Calculated properties

Stillinger-Weber (force field) run on Cd8SSe7 in Pm, #6 finished: volume per atom = 27.3 A^3/atom
RPBE run on BaMgF2Br2 in Cm, #8 finished: m_e* = 0.43 mₑ